Simulation summary

the reaction PtO(cod)* → Pt(cod)* + O* on Pt(111) (cod: 1,5-cyclooctadiene) was studied in RPBE//rev-vdW-DF2 (remark: this method puts whole depositions too far uphill), where its surface reaction energy ΔE, each adsorbate in its own cell equals -0.45 eV.
Within rev-vdW-DF2, the conversion of adsorbed Hf(NH2)Br4 to adsorbed Hf(HBr)(NH)Br3 on the Hf/N-terminated HfN(100) surface (remark: this method puts whole depositions too far uphill) is found to have a surface reaction energy ΔE, each adsorbate in its own cell of 1.69 eV.
Within RPBE//rev-vdW-DF2, the reaction TiCl4* → TiCl3* + Cl* on Si/Ti-terminated Ti5Si3(0001) (remark: this method puts whole depositions too far uphill; the program warned about an electronic state) is found to have a surface reaction energy ΔE, each adsorbate in its own cell of -1.97 eV.
the surface reaction SiCl2I2_ads → SiClI2_ads + Cl_ads on NiSi(010) terminated by both Ni and Si atoms (axis convention b < a < c) was studied in r2SCAN+rVV10//rev-vdW-DF2 (remark: not checked against measurements), where its surface reaction energy ΔE, each adsorbate in its own cell equals -1.57 eV.
the reaction star-C4* → CCC* + C* on Al/Co-terminated CoAl(110) (star-C4: three bare carbon atoms around a fourth) was studied in optB88-vdW//rev-vdW-DF2 (remark: not checked against measurements; the program warned about an electronic state), where its surface reaction energy ΔE, each adsorbate in its own cell equals -1.42 eV.
Within r2SCAN+rVV10//rev-vdW-DF2, Ir–acac bond cleavage in Ir(acac)2 adsorbed on Ir(100) yielding surface-bound Ir(acac) and acac fragments (acac: acetylacetonate) (remark: this method puts whole depositions too far uphill) is found to have a surface reaction energy ΔE, each adsorbate in its own cell of -0.44 eV.
The reaction Se-Se + HBr → Se-Br + H-Se of one molecule with one Se-Se bond in amorphous phase of GeSe2 (at one 2.35 Å bond picked as typical, with the attacked Se bonded to 1 Se and 1 Ge, and the leaving Se to 1 Se and 1 Ge at an angle of 91° to the bond) was studied in rev-vdW-DF2 on r2SCAN+rVV10 geometries (remark: the same calculation in r2SCAN+rVV10 missed its lab check on reaction energies; a learned potential made the glass; includes a lasting rearrangement of the glass), where its reaction energy ΔE referenced to the isolated molecule and the bare glass, negative if favorable equals 0.00 eV.
Within optB88-vdW//rev-vdW-DF2, the reaction SiH3Cl* → SiH3* + Cl* on Si-terminated tetragonal WSi2(112) precovered with 4.8 CH3 per nm² (1.24 nm² cell) (remark: not checked against measurements) is found to have a surface reaction energy ΔE, each adsorbate in its own cell of 0.35 eV.
Within rev-vdW-DF2, the reaction ZrCp2* → Zr(Cp)* + (Cp)* on Al-terminated D023-ZrAl3(110) (remark: this method puts whole depositions too far uphill) is found to have a surface reaction energy ΔE, each adsorbate in its own cell of -0.43 eV.
the splitting of Si2H6* into 2 SiH3* on the rhodium (211) facet bearing an acetylacetonate (acac) adlayer of 1.7 ligands per nm² (1.78 nm² cell, acac: acetylacetonate) was studied in rev-vdW-DF2 (remark: not checked against measurements; it may split as it lands; an adsorbed state may be short-lived), where its surface reaction energy ΔE, each adsorbate in its own cell equals -4.54 eV.
Within RPBE//rev-vdW-DF2, the fragmentation of adsorbed CH3NC(CH2)N into CH2CN and CH3N adspecies on Al-terminated NiAl(100) (remark: not checked against measurements) is found to have a surface reaction energy ΔE, each adsorbate in its own cell of 0.24 eV.
Within RPBE//r2SCAN+rVV10, the reaction OH* + H2S → SH* + H2O (surface group's replacement) on hydroxylated wurtzite ZnO(0001), with 5.6 bridging OH per nm² (1.08 nm² cell) (remark: not checked against measurements; other bonds change too; the polar slab has an unscreened field; the product isn't quite the equation's) is found to have a ΔE_rxn from the separated reactants to the separated products of -0.87 eV and an energy required to desorb the gaseous product of 0.39 eV.
the reaction cyclo[C(CHCH2)CHCHCHCH]* → cyclo[C(CHCH)CHCHCHCH]* + H* on Al/Ru-terminated RuAl(110) was studied in RPBE//rev-vdW-DF2 (remark: not checked against measurements), where its surface reaction energy ΔE, each adsorbate in its own cell equals -0.18 eV.
the bond-breaking step HCOOH* → HCO* + OH* on Mo(110) with a pre-adsorbed (Cp) layer of 2.3 nm⁻² (1.75 nm² cell) was studied in RPBE//rev-vdW-DF2 (remark: not checked against measurements), where its surface reaction energy ΔE, each adsorbate in its own cell equals -1.12 eV.
the decomposition of TiBr2* into TiBr* and Br* over Si/Ti-terminated TiSi2(131) in the C54 phase (lattice constants ordered a < b < c) was studied in rev-vdW-DF2 (remark: this method puts whole depositions too far uphill), where its surface reaction energy ΔE, each adsorbate in its own cell equals 0.76 eV.
dissociation of adsorbed CHCC into CCC* and H* on Si-terminated Mo5Si3(110) was studied in optB88-vdW//rev-vdW-DF2 (remark: not checked against measurements), where its surface reaction energy ΔE, each adsorbate in its own cell equals -0.09 eV.
Within r2SCAN+rVV10//rev-vdW-DF2, the bond scission step SiCl2* → SiCl* + Cl* on the Co/Si-terminated (100) facet of CoSi at an initial coverage of 10.2 O* per nm² (1.17 nm² cell) (remark: not checked against measurements; the surface itself rearranges; the energy of spin polarization is rev-vdW-DF2's; the layer rearranges into a lower form than its reference; an adsorbed state may be short-lived; may include a further rebuilding of the surface; the slab's lower magnetic state isn't used) is found to have a surface reaction energy ΔE, each adsorbate in its own cell of -0.08 eV.
the reaction SiCl* → Cl* + Si* on Si-terminated TaSi2(10-12) precovered with 11.8 Si per nm² (1.53 nm² cell) was studied in optB88-vdW//rev-vdW-DF2 (remark: not checked against measurements; the surface itself rearranges; the layer rearranges into a higher form than its reference, and a lower one may exist), where its surface reaction energy ΔE, each adsorbate in its own cell equals -0.27 eV.
Within rev-vdW-DF2 on r2SCAN+rVV10 geometries, the reaction Si-C + CH3OH → Si-OCH3 + H-C of one molecule with one Si-C bond in H-free amorphous silicon oxycarbide with 9 at.% C (Si42C10O64 model) (at one 1.92 Å bond picked as typical, with the attacked Si bonded to 2 O and 2 C, and the leaving C to 4 Si at angles of 100°, 110° and 113° to the bond) (remark: the same calculation in r2SCAN+rVV10 missed its lab check on reaction energies; the glass is a bond-switching model) is found to have a reaction energy ΔE referenced to the isolated molecule and the bare glass, negative if favorable of 1.84 eV.
The reaction InMe3 → InMe2* + Me* (dissociative adsorption) on clean (001) facet of monoclinic WO3 (1.08 nm² cell) was studied in RPBE//r2SCAN+rVV10 (remark: not checked against measurements), where its product energy referenced to the separated reactants equals 1.20 eV.
Within optB88-vdW//rev-vdW-DF2, the reaction Cu(P(CH3)3)(acac)* → Cu(P(CH3)3)* + acac* on Al/Cu-terminated θ-CuAl2(101) (acac: acetylacetonate) (remark: this method puts whole depositions too far uphill) is found to have a surface reaction energy ΔE, each adsorbate in its own cell of -1.04 eV.
Within RPBE//r2SCAN+rVV10, the reaction Al-O-H* + SiMe3(NMe2) → Al-O-SiMe3* + HNMe2 (next cycle's ligand exchange; following O-H* + AlMe3 → O-AlMe2* + CH4 and then O-AlMe2* + H2O → O-AlMe(OH)* + CH4 and then O-AlMe(OH)* + H2O → O-Al(OH)2* + CH4; the grafted Al is bonded to one O and one OH of the surface) on (101)-oriented alpha-cristobalite SiO2 with a silanol number of 4.9 OH/nm2 (all single silanols) (1.63 nm² cell) (remark: not checked against measurements; the starting surface has a lower form) is found to have a ΔE_rxn (separated reactants → separated products) of -0.59 eV, a reaction energy at the best site found, after byproduct desorption and relative to the separated reactants of -0.74 eV, a net energy change for adsorption plus surface reaction, starting from separated reactants and excluding product desorption of -0.41 eV and a ΔE_des (gaseous product) of -0.17 eV.
the reaction iPr-amd* → CH3CH(CH3)NC(CH2)NCH(CH3)CH3* + H* on Al/Cu-terminated η2-CuAl(001) (axes b < c < a) (iPr-amd: N,N'-diisopropylacetamidinate) was studied in optB88-vdW//rev-vdW-DF2 (remark: not checked against measurements), where its surface reaction energy ΔE, each adsorbate in its own cell equals 0.31 eV.
Within RPBE//r2SCAN+rVV10, the reaction GeH3* → GeH2* + H* (decomposition of an adsorbed fragment; the group's H moves to a surface Ge atom that is two bonds from its site, and its Ge atom bonds to a surface Ge atom that is two bonds from its site) at the two atoms of one dimer (Ge-GeH3 and Ge-H) on otherwise adsorbate-free Ge(001)-2×1 at +1.5% in-plane strain (2.64 nm² cell) (remark: not checked against measurements) is found to have a reaction energy to the product, at the best site found of -0.12 eV.